Calculated properties

Crystal	System	Functional	Remark	Result
amorphous InGaZnO4 of low density (5.53 g/cm³)	O atom (bonded to 3 In and 1 Zn; 3.76 Å from the defect) at an O vacancy holding one H (charge -1; as H on metal; the missing O was bonded to 3 In and 1 Zn; nearest metals In at 1.7 Å, Zn at 2.0 Å, In at 2.5 Å, In at 2.7 Å and In at 2.8 Å)	r²SCAN	such values missed their lab check; a learned potential made the glass; it may ionize in a larger cell; metals trap two of the electrons, and in HSE06 such forms are almost never as stable as charge +1	quadrupole coupling C_Q of ¹⁷O -2.28 MHz; field-gradient asymmetry η 0.84
indium gallium oxide (amorphous, 2 In per 1 Ga)	O atom (bonded to 2 In and 1 Ga; 3.60 Å from the defect) at interstitial H (charge +1; as a hydroxyl; nearest metals Ga at 2.3 Å, Ga at 2.5 Å, In at 2.7 Å, In at 3.1 Å and In at 3.3 Å)	HSE06 on r2SCAN geometries	such values missed their lab check; a learned potential made the glass; includes a lasting rearrangement of the glass	quadrupole coupling C_Q of ¹⁷O 6.17 MHz
a-In–Ga–Zn–O with cation ratio In:Ga:Zn = 4:1:1	O atom (bonded to 4 In; 3.24 Å from the defect) at an O vacancy (charge 0; the missing O was bonded to 3 In; nearest metals In at 1.5 Å, In at 1.9 Å, In at 2.9 Å, In at 3.5 Å and In at 3.7 Å)	LAK on r2SCAN geometries	such values missed their lab check; a learned potential made the glass; the structure isn't a minimum in HSE06	quadrupole coupling C_Q of ¹⁷O -2.68 MHz
a-In–Ga–Zn–O with cation ratio In:Ga:Zn = 3:1:1	O atom (bonded to 2 In and 2 Zn; 2.54 Å from the defect) at an O vacancy (charge 0; the missing O was bonded to 2 In and 1 Zn; nearest metals In at 2.0 Å, Zn at 2.1 Å, In at 2.6 Å, In at 2.7 Å and Ga at 3.4 Å)	HSE06 on r2SCAN geometries	such values missed their lab check; a learned potential made the glass; it may ionize in a larger cell	quadrupole coupling C_Q of ¹⁷O -1.51 MHz
indium gallium oxide (amorphous, 1 In per 1 Ga)	O atom (bonded to 2 In and 1 Ga at 1.83 to 2.21 Å), non-defective cell, melt-quench realization 3	r²SCAN	such values missed their lab check; a learned potential made the glass	quadrupole coupling C_Q of ¹⁷O 4.51 MHz; field-gradient asymmetry η 0.22
Ga$_{2}$O$_{3}$ in the amorphous phase	O atom (neighbours Ga at 1.82 Å (which has 4 O), Ga at 1.92 Å (5 O), Ga at 1.98 Å (4 O); 2.71 Å from the defect) at an O vacancy holding one H (charge +1; as H on metal; the missing O was bonded to 3 Ga; nearest metals Ga at 1.8 Å, Ga at 2.0 Å, Ga at 2.9 Å, Ga at 3.0 Å and Ga at 3.4 Å)	r²SCAN	such values missed their lab check; a learned potential made the glass	quadrupole coupling C_Q of ¹⁷O 5.69 MHz; field-gradient asymmetry η 0.77
a-In–Ga–Zn–O with cation ratio In:Ga:Zn = 1:2:1	O atom (bonded to 3 Ga at 1.81 to 2.04 Å), non-defective cell, melt-quench realization 2	HSE06 on r2SCAN geometries	such values missed their lab check; a learned potential made the glass	quadrupole coupling C_Q of ¹⁷O 5.70 MHz
amorphous In-Ga-Zn oxide (In:Ga:Zn = 2:3:1)	O atom (bonded to 1 In, 2 Ga and 1 Zn; to 1 In and 2 Ga without the defect; 2.78 Å from the defect) at an O vacancy (charge 0; the missing O was bonded to 2 In, 1 Ga and 1 Zn; nearest metals Ga at 1.6 Å, In at 1.7 Å, Zn at 2.1 Å, In at 2.5 Å and In at 3.5 Å)	HSE06 on r2SCAN geometries	such values missed their lab check; a learned potential made the glass	quadrupole coupling C_Q of ¹⁷O 3.54 MHz
indium gallium oxide (amorphous, 1 In per 2 Ga)	O atom (bonded to 1 In and 2 Ga at 1.88 to 2.06 Å), non-defective cell, melt-quench realization 1	r2SCAN with semicore states	such values missed their lab check; a learned potential made the glass	quadrupole coupling C_Q of ¹⁷O 4.15 MHz
indium zinc oxide (amorphous, 1 In per 5 Zn)	O atom (bonded to 2 In and 2 Zn; 2.71 Å from the defect) at an O vacancy (charge 0; the missing O was bonded to 4 Zn; nearest metals Zn at 1.7 Å, Zn at 1.9 Å, Zn at 2.1 Å, Zn at 2.8 Å and Zn at 2.9 Å)	HSE06 on r2SCAN geometries	such values missed their lab check; a learned potential made the glass; it may ionize in a larger cell	quadrupole coupling C_Q of ¹⁷O 3.44 MHz
amorphous In-Ga-Zn oxide (In:Ga:Zn = 1:1:4)	O atom (bonded to 2 In and 1 Zn; 3.35 Å from the defect) at interstitial H (charge +1; as a hydroxyl; nearest metals Ga at 2.4 Å, Zn at 2.6 Å, In at 2.6 Å, Ga at 3.1 Å and Ga at 3.5 Å)	LAK on r2SCAN geometries	such values missed their lab check; a learned potential made the glass	quadrupole coupling C_Q of ¹⁷O 5.47 MHz
amorphous In-Zn oxide (In:Zn = 5:1)	O atom (neighbours Zn at 2.00 Å (which has 4 O), In at 2.06 Å (4 O), In at 2.18 Å (6 O), In at 2.33 Å (6 O); 3.22 Å from the defect) at an O vacancy (charge 0; the missing O was bonded to 3 In and 1 Zn; nearest metals In at 1.8 Å, Zn at 2.4 Å, In at 2.6 Å, In at 2.7 Å and In at 3.0 Å)	LAK on r2SCAN geometries	such values missed their lab check; a learned potential made the glass; it may ionize in a larger cell	quadrupole coupling C_Q of ¹⁷O -2.76 MHz; field-gradient asymmetry η 0.77